| Compound | Space group | Case | Theory | Remark | Result |
|---|---|---|---|---|---|
| Ni4 Si4 Ti3 | C2/m | Zr-on-Ti substitution (6-fold site), 1 of 9 replaced | r2SCAN | - | unit-cell edge length a 7.318 angstrom; lattice parameter b 12.15 angstrom; cell parameter along the c axis 3.709 angstrom; average of the 6 shortest interatomic distances from the doping site 2.709 angstrom; volume change per atom 1.021 % |
| FeRh4 | I4/mmm | - | r2SCAN | not the ground state | unit-cell edge length a 2.704 angstrom; cell parameter along the c axis 18.51 angstrom |
| Fr2TaOCl5 | I4mm | - | HSE06 | - | unit-cell edge length a 7.309 angstrom; cell parameter along the c axis 11.22 angstrom; mass density 4.544 g/cm^3; mean nearest-neighbor separation 2.566 angstrom; shortest nearest-neighbor distance 1.730 angstrom |
| B2 IrAl | Pm-3m | Mo substituting for Ir, 6.25% Mo | r2SCAN | - | unit-cell edge length a 2.998 angstrom; average of the 8 shortest interatomic distances from the doping site 2.572 angstrom; volume change per atom 0.550 % |
| blue gold (AuIn2) | - | Mg-on-Au substitution, 1 of 8 replaced | r2SCAN | - | unit-cell edge length a 6.615 angstrom; average of the 8 shortest interatomic distances from the doping site 2.940 angstrom; volume change per atom 1.892 % |
| Fe5 Si3 | I4/mcm | Ge-on-Si substitution (next to 8 Fe and 2 Si), 1 of 12 replaced | PBEsol | - | unit-cell edge length a 8.762 angstrom; cell parameter along the c axis 4.571 angstrom; average of the 10 shortest interatomic distances from the doping site 2.375 angstrom; volume change per atom 0.900 % |
| Al2 Cu4 Sc1 Ti1 | Fddd | Hf-on-Sc substitution, 1 of 4 replaced | r2SCAN | - | unit-cell edge length a 8.573 angstrom; lattice parameter b 8.575 angstrom; cell parameter along the c axis 12.15 angstrom; average of the 14 shortest interatomic distances from the doping site 2.829 angstrom; volume change per atom 0.042 % |
| orthorhombic perovskite SrZrO3 | Pnma | Bi-on-Sr substitution, 1 of 8 replaced | r2SCAN | - | unit-cell edge length a 5.826 angstrom; lattice parameter b 8.234 angstrom; cell parameter along the c axis 5.831 angstrom; average of the 8 shortest interatomic distances from the doping site 2.820 angstrom; volume change per atom 0.726 % |
| In4 Pd3 Pt1 | R3 | - | r2SCAN | - | unit-cell edge length a 7.409 angstrom; cell parameter along the c axis 9.029 angstrom |
| ordered Ta2.5Nb1.5CN | P3m1 | Sb-on-Nb substitution (site 1 of 3), 1 of 12 replaced | r2SCAN | - | unit-cell edge length a 3.107 angstrom; cell parameter along the c axis 19.77 angstrom; average of the 3 shortest interatomic distances from the doping site 2.548 angstrom; volume change per atom 0.585 % |
| Cu1 Mg1 P1 | F-43m | - | HSE06 | - | unit-cell edge length a 5.830 angstrom; mass density 3.984 g/cm^3; mean nearest-neighbor separation 2.524 angstrom; shortest nearest-neighbor distance 2.524 angstrom |
| Al1 As1 Se1 Zn1 | R3m | Sb-on-Se substitution, 1 of 7 replaced | r2SCAN | - | unit-cell edge length a 4.033 angstrom; cell parameter along the c axis 19.71 angstrom; average of the 4 shortest interatomic distances from the doping site 2.579 angstrom; volume change per atom 1.650 % |
| chalcopyrite CdGeP2 | I-42d | Si-on-Ge substitution, 1 of 10 replaced | HSE06 | - | unit-cell edge length a 5.755 angstrom; cell parameter along the c axis 10.80 angstrom; average of the 4 shortest interatomic distances from the doping site 2.263 angstrom; volume change per atom -0.577 % |
| rock-salt TiC | - | Si-on-C substitution, 1 of 27 replaced | r2SCAN | - | unit-cell edge length a 4.357 angstrom; average of the 6 shortest interatomic distances from the doping site 2.337 angstrom; volume change per atom 2.037 % |
| Co5 Cu1 Ni6 | Cmmm | - | r2SCAN | - | unit-cell edge length a 3.493 angstrom; lattice parameter b 10.32 angstrom; cell parameter along the c axis 7.114 angstrom |
| C1 P1 Sb2 Ti4 | P-3m1 | Ge-on-Sb substitution, 1 of 8 replaced | r2SCAN | - | unit-cell edge length a 3.383 angstrom; cell parameter along the c axis 13.08 angstrom; average of the 6 shortest interatomic distances from the doping site 2.785 angstrom; volume change per atom -1.336 % |
| La2Zn2In3 | P21/m | Au substituting for Zn, 1 in 8 | r2SCAN | - | unit-cell edge length a 4.728 angstrom; lattice parameter b 7.452 angstrom; cell parameter along the c axis 10.51 angstrom; average of the 5 shortest interatomic distances from the doping site 2.826 angstrom; volume change per atom 0.434 % |
| Al11 Hf5 | P4mm | Ni-on-Al substitution (site 2 of 7), 1 of 22 replaced | r2SCAN | - | unit-cell edge length a 4.040 angstrom; cell parameter along the c axis 16.80 angstrom; average of the 12 shortest interatomic distances from the doping site 2.813 angstrom; volume change per atom -1.019 % |
| cubic Mg3N2 | - | Cd-on-Mg substitution, 1 of 24 replaced | HSE06 | - | unit-cell edge length a 9.956 angstrom; average of the 4 shortest interatomic distances from the doping site 2.275 angstrom; volume change per atom 1.119 % |
| B8 Co3 Fe5 | Pmm2 | C-on-B substitution (site 6 of 8), 12.5% C doping | PBEsol | doubtful | unit-cell edge length a 2.822 angstrom; lattice parameter b 2.998 angstrom; cell parameter along the c axis 14.36 angstrom; average of the 2 shortest interatomic distances from the doping site 1.818 angstrom; volume change per atom -0.842 % |
| wurtz-stannite Li2CdGeO4 | - | Zn-on-Cd substitution, 1 of 4 replaced | r2SCAN | - | unit-cell edge length a 6.549 angstrom; lattice parameter b 5.455 angstrom; cell parameter along the c axis 5.113 angstrom; average of the 4 shortest interatomic distances from the doping site 2.003 angstrom; volume change per atom -1.886 % |
| Pd1 Ru1 Sc2 | P4/mmm | - | r2SCAN | - | unit-cell edge length a 3.261 angstrom; cell parameter along the c axis 6.418 angstrom; mass density 7.237 g/cm^3; mean nearest-neighbor separation 2.788 angstrom; Ru–neighbour distance averaged over the 8 closest atoms 2.767 angstrom |
| Cr3Si-type V3Ge | - | Cu-on-vanadium substitution, 1 of 24 replaced | r2SCAN | - | unit-cell edge length a 4.729 angstrom; average of the 14 shortest interatomic distances from the doping site 2.775 angstrom; volume change per atom -0.433 % |
| In1 Sb1 | P3m1 | Bi-on-Sb substitution, 1 of 18 replaced | r2SCAN | - | unit-cell edge length a 4.633 angstrom; cell parameter along the c axis 7.638 angstrom; average of the 4 shortest interatomic distances from the doping site 2.900 angstrom; volume change per atom 0.863 % |
| I6 In1 Sr2 Tl1 | R3 | - | HSE06 | - | unit-cell edge length a 8.669 angstrom; cell parameter along the c axis 22.43 angstrom |
| fergusonite YNbO4 | - | Re-on-Y substitution, 1 of 8 replaced | HSE06 | - | unit-cell edge length a 6.956 angstrom; lattice parameter b 11.03 angstrom; cell parameter along the c axis 5.063 angstrom; average of the 8 shortest interatomic distances from the doping site 2.327 angstrom; volume change per atom -0.402 % |
| Hg1 Se3 Zn2 | P3m1 | In-on-Zn substitution (site 4 of 4), 1 of 12 replaced | r2SCAN | - | unit-cell edge length a 4.132 angstrom; cell parameter along the c axis 20.63 angstrom; average of the 4 shortest interatomic distances from the doping site 2.700 angstrom; volume change per atom 2.178 % |
| Co2 Ir1 W1 | Cmcm | - | r2SCAN | - | unit-cell edge length a 5.294 angstrom; lattice parameter b 9.010 angstrom; cell parameter along the c axis 4.216 angstrom; mass density 16.31 g/cm^3; mean nearest-neighbor separation 2.540 angstrom; shortest nearest-neighbor distance 2.532 angstrom |
| Ag3 Al2 Cu3 | Pmm2 | - | r2SCAN | - | unit-cell edge length a 4.377 angstrom; lattice parameter b 5.496 angstrom; cell parameter along the c axis 4.804 angstrom; mass density 8.165 g/cm^3; mean nearest-neighbor separation 2.653 angstrom; Cu–neighbour distance averaged over the 12 closest atoms 2.729 angstrom |
| P2 Sb1 Ti5 | I4/mcm | - | r2SCAN | - | unit-cell edge length a 6.546 angstrom; cell parameter along the c axis 11.81 angstrom |
| Al1 O2 S1 Y1 | P4mm | Ca-on-Y substitution, 12.5% Ca doping | r2SCAN | - | unit-cell edge length a 3.647 angstrom; cell parameter along the c axis 5.513 angstrom; average of the 4 shortest interatomic distances from the doping site 2.329 angstrom; volume change per atom 0.519 % |
| Ga4Al2BP7 | R3m | Ge substituting for Al (site 2 of 2), 1 in 6 | r2SCAN | - | unit-cell edge length a 3.782 angstrom; cell parameter along the c axis 64.95 angstrom; average of the 4 shortest interatomic distances from the doping site 2.358 angstrom; volume change per atom 0.051 % |